{"formula": "amorphous Si3N4 with 4.3 NH2 and 4.3 NH per nm²", "case": "reaction N-H* + MoCl5 → N-MoCl4* + HCl at a full inhibitor layer of butanoic acid (bound by nPrCOOH + NH2* → C4H7O2* + NH3; 4.3 per nm²), 1.16 nm² cell", "xc": "rev-vdW-DF2//r2SCAN+rVV10", "remark": "not checked against measurements; from a constrained structure, not a true saddle; its edge-sharing tetrahedra may be unusually reactive; its electronic state is in doubt; one patch of a glass that a learned potential made; the slab has a lower form", "activation barrier from the adsorbed state [eV]": 1.91}
{"formula": "OH/α-Al2O3(0001) (clean surface)", "case": "molecular adsorption, coverage 0.73 nm⁻²", "xc": "HSE06-D3//r2SCAN+rVV10", "remark": "not checked against measurements", "adsorbate binding energy E_b (more negative = stronger binding) [eV]": -1.66}
{"formula": "F_Si in ZrSi2(021) (Si termination, depth 5.6 Å)", "case": "axes c < a < b", "xc": "BEEF-vdW on rescaled rev-vdW-DF2 geometries", "remark": "the same calculation in rev-vdW-DF2 missed its lab check on pure metals", "formation energy of substitutional F on the Si site relative to HF(g) − 1/2 H2(g) and Si(s) [eV]": 1.24}
{"formula": "TiN(111), with a full layer of O in the places of the next N, and H on one O in three", "case": "N atom (in C2H7N, which has no bond to the surface; bonded to H and 2 C) of reacted Sn(NMe2)4 (split into C6H20N3Sn (with H2 from the slab, with no bond to the surface) and C2H7N (with H from the slab, with no bond to the surface)), coverage 1.08 per nm²", "xc": "PBEsol ΔSCF on r2SCAN+rVV10 geometries", "remark": "its lab check passed, but had no case like this; an idealized termination; other products may be lower; the hole is probably overscreened in this small cell", "N 1s core-level binding energy relative to E_F (calibrated against one experimental peak) [eV]": 399.62, "N 1s relative binding energy (substrate line set to zero) [eV]": 2.19}